1. HfZr2CN2 [P3m1]: PBEsol E_form -1.67 eV atom⁻¹